{"formula": "wurtzite AlN", "sg": "P63mc", "case": "Sb on N's site, charge +1, spin 1/2, about C3v symmetry, nucleus: Al with 4 N at 1.87 to 2.12 Å, 1 Sb at 2.55 Å and 3 Al at 2.61 Å, 2.55 Å from the atom with the most spin", "xc": "DFT-HSE06", "remark": "the isotropic part lacks core polarization", "²⁷Al principal hyperfine constant Aii (smallest in magnitude) [MHz]": -10.4, "²⁷Al principal hyperfine constant Aii (middle in magnitude) [MHz]": -36.6, "largest-magnitude principal component of A(²⁷Al) [MHz]": -36.6}